| Compound | Symmetry | System | Method | Result |
|---|---|---|---|---|
| Ag2CdSiSe2S2 | Fmm2, orthorhombic | p-type carriers | HSE06 with spin–orbit coupling | Seebeck coefficient at 600 K (doping 1e+18 per cm³) 645 μV/K; Seebeck coefficient at 600 K (doping 1e+19 per cm³) 447 μV/K; Seebeck coefficient at 600 K (doping 1e+20 per cm³) 256 μV/K; Seebeck coefficient at 600 K (doping 1e+21 per cm³) 97 μV/K |
| Li4NH | I41/a, tetragonal | evaluated at temperature T = 300 K | r2SCAN | cubic forces at classical thermal displacements percent of harmonic 22; four phonon percent of heat carrying phonons scattering 12; tunnelling percent of conductivity 11 |
| BiNiIrO6 | P42nm, tetragonal | - | r2SCAN+U | rms displacement along one axis at 298 K (Bi) 0.059 Å; rms displacement along one axis at 298 K (Ni) 0.064 Å; rms displacement along one axis at 298 K (Ir) 0.051 Å; rms displacement along one axis at 298 K (O) 0.080 Å |
| ZnGaON | Pmc21, orthorhombic | - | r2SCAN | mean on site force constant (Zn) 162 N/m; mean on site force constant (Ga) 316 N/m; mean on site force constant (O) 201 N/m; mean on site force constant (N) 308 N/m |